Pb3SnS4 (Amm2), -0.8% biaxial strain in the (001) plane | r²SCAN+rVV10 | strain energy Es 1.378 meV per atom | average in-plane stress (tensile positive) -1.109 GPa
ordered Mg0.5Zn0.5O (#123), uniaxial strain ε = +1% along [110] | DFT (r2SCAN) | strain energy Es 0.555 meV per atom | uniaxial stress (+ tensile, − compressive) 1.908 GPa
Pt3Nb (#221) | DFT (r2SCAN) | lowest optical phonon frequency at Γ (imaginary shown as negative) 101.4 cm-1
AlPt3Sc2 (#166) | rMS-RPBEl | formation energy per atom -1.22 eV/atom
CuZrGe (I4/mmm) | DFT (r2SCAN) | electronic density of states near the Fermi level (within about 0.2 eV) 0.286 states/eV per atom | orientationally averaged ρλ figure of merit 18.77 10⁻¹⁶ Ω m² | ρλ figure of merit for basal-plane transport 17.29 10⁻¹⁶ Ω m²
GaPOS3 (#1), uniaxial strain ε = +2.4% along [001] | DFT (PBEsol) | strain energy Es 1.102 meV per atom | uniaxial stress (+ tensile, − compressive) 0.726 GPa
Sc2SbS (#187) | DFT (PBEsol) | electronic density of states near the Fermi level (within about 0.2 eV) 0.524 states/eV per atom | mean Fermi speed 3.893 10⁵ m/s | shear modulus (VRH average) 47.14 GPa | Hill Young's modulus EH 118.6 GPa | single-crystal elastic constant C11 117.2 GPa | single-crystal elastic constant C12 43.35 GPa
LiO8 (#22) | hybrid DFT (HSE06) | electronic density of states near the Fermi level (within about 0.2 eV) 0.183 states/eV per atom
Zn3PCl3 (#6) | hybrid DFT (HSE06) | calculated smallest valence-to-conduction band gap at the same k-point 2.676 eV | hole eff. mass (directional harmonic avg.) 0.428 m0 | shear modulus (VRH average) 13.79 GPa | Hill Young's modulus EH 35.65 GPa | Poisson's ratio from the Hill-averaged bulk and shear moduli 0.292 | longitudinal acoustic velocity (polycrystalline average) 3.851 km/s
ordered Hg0.25Mg0.75S0.5Se0.5 (#25) | DFT (PBEsol) | low-frequency dielectric constant 9.7
SrNa2Br4 (#12) | PET-OMAD-S (machine-learned potential) | shear modulus (VRH average) 5.37 GPa | Hill Young's modulus EH 14.32 GPa | highest phonon frequency at q = 0 for the cell used in the calculation 173.6 cm-1 | Poisson's ratio from the Hill-averaged bulk and shear moduli 0.333 | longitudinal acoustic velocity (polycrystalline average) 2.520 km/s | vt (polycrystal) 1.262 km/s
Mg3InGaO6 (R3m) | r²SCAN+D3(BJ)-ATM | average electron effective mass 0.32 m0
Pt3Ir5 (#123), at a pressure of 2.5 GPa | PET-MAD-S 1.6 (machine-learned potential) | mean atomic volume 14.5 Å^3/atom
Ga5FeHf (#123), uniaxial strain ε = -3.6% along [100] | MS-B86bl | electronic density of states near the Fermi level (within about 0.2 eV) 0.327 states/eV per atom | strain energy Es 9.343 meV per atom | uniaxial stress (+ tensile, − compressive) -6.911 GPa
Sr3AsBr3 (#221) | DFT (r2SCAN) | mean atomic volume 34.9 Å^3/atom
HfSeH2 (#160) | DFT (r2SCAN) (remark: doubtful) | average electron effective mass 0.32 m0
ordered TaGe0.5Si1.5 (#129), lattice fixed to that of W2GeSi3 | DFT (r2SCAN) | phonon-limited in-plane resistivity ρab at 300 K 7.746 micro-ohm cm | phonon contribution to the c-axis resistivity at 300 K 10.03 micro-ohm cm | total EPC strength λ 0.259 | electronic MFP λe (T = 300 K) 15.66 nm [lab value: unstrained TaGe0.5Si1.5 (alloy, P6222): resistivity 73 μΩ cm (298 K)]
RhW (#51) | DFT (r2SCAN) | mean atomic volume 14.6 Å^3/atom
SbGa3NAs3 (#6) | hybrid DFT (HSE06) | electronic density of states near the Fermi level (within about 0.2 eV) 0.052 states/eV per atom | shear modulus (VRH average) 30.92 GPa | Hill Young's modulus EH 78.35 GPa | Poisson's ratio from the Hill-averaged bulk and shear moduli 0.267 | longitudinal acoustic velocity (polycrystalline average) 4.157 km/s | vt (polycrystal) 2.344 km/s
AgNi2Co (#166) | rev-vdW-DF2 | magnetic moment per atom 0.72 μB/atom
CsRbLi3I5 (Cm) | WC | mean atomic volume 36.3 Å^3/atom
Al4Ni3Fe (#123), (100) biaxial strain, ε = -2.4% | PET-OMAD-S (machine-learned potential) | mean atomic volume 11.5 Å^3/atom
GaNb2Ta (#123) | WC | mean atomic volume 16.9 Å^3/atom
Li2KSb (#59) | PET-OMAD-S+D3(BJ) (machine-learned potential) | mean atomic volume 24.2 Å^3/atom